low-density amorphous InGaZnO₄ (5.24 g/cm³), O atom (bonded to 1 Ga and 3 Zn; 3.21 Å from the defect) at interstitial H (charge +1; as a hydroxyl; nearest metals Zn at 2.4 Å, In at 2.6 Å, Zn at 2.6 Å, Zn at 2.8 Å and In at 2.9 Å) by LAK on r2SCAN geometries (remark: such values missed their lab check; a learned potential made the glass) → ¹⁷O NMR quadrupolar coupling parameter C_Q 3.06 MHz